Q: What does HSE06+SOC give for holes in BaSeS2 (P-421m)?
A: The S at carrier concentration 1e+18 cm⁻³ and T = 300 K is 593 μV/K, the S at carrier concentration 1e+19 cm⁻³ and T = 300 K is 396 μV/K, the S at carrier concentration 1e+20 cm⁻³ and T = 300 K is 211 μV/K and the S at carrier concentration 1e+21 cm⁻³ and T = 300 K is 87 μV/K.

Q: What does HSE06+SOC give for p-type transport in pekovite (SrSi2B2O8) (remark: The holes are so heavy that they may hop rather than move in bands, which the calculation assumes)?
A: The S at carrier concentration 1e+18 cm⁻³ and T = 300 K is 809 μV/K, the S at carrier concentration 1e+19 cm⁻³ and T = 300 K is 610 μV/K, the S at carrier concentration 1e+20 cm⁻³ and T = 300 K is 412 μV/K and the S at carrier concentration 1e+21 cm⁻³ and T = 300 K is 213 μV/K.